compound; symmetry; theory; remark; ΔE vs. Pm order [meV per atom]
ordered Ga0.25Al0.75N; Cc, No. 9; WC; doubtful: it includes the strain energy of another functional's geometry; -0.456